Calculated properties

Mo_5 on Si(111) terminated with 1 ML CH₃, counted as one CH₃ per top Si atom, best structure from the search, no reaction with the substrate by r2SCAN+rVV10 (remark: this method missed its lab check; an atom lies within the surface; includes the cost of raising sunken adatoms to the surface; rests on an intact structure that is metastable against reacting with the surface) => energy per atom to break the cluster up completely into isolated adatoms on the surface 0.60 eV
Ag_6 cluster on TiN(111) with F at 100% of the next-layer N sites, best structure from the search, no reaction with the substrate by RPBE (remark: the same calculation in r2SCAN+rVV10 missed its lab check; a larger cell may hold a lower, longer shape; an idealized termination) => energy per atom to break the cluster up completely into isolated adatoms on the surface 1.21 eV, energy per atom relative to the bulk metal 0.79 eV, mean adsorption energy per atom relative to free atoms (positive = exothermic) 1.23 eV, fragmentation energy, N → 4 + 2 atoms, both fragments adsorbed 1.82 eV, fragmentation energy, N → 3 + 3 atoms, both fragments adsorbed 2.53 eV
a 6-atom Ta cluster on α-cristobalite SiO2(101) with 4.9 single silanols per nm², lowest form found, unreacted with the surface by HSE06+D3(BJ)//r2SCAN+rVV10 (remark: the same calculation in r2SCAN+rVV10 missed its lab check; may include a change of the surface itself; rests on an intact structure that is metastable against reacting with the surface) => energy per atom to break the cluster up completely into isolated adatoms on the surface 3.83 eV, mean adsorption energy per atom relative to free atoms (positive = exothermic) 4.98 eV, fragmentation energy, N → 4 + 2 atoms, both fragments adsorbed 6.52 eV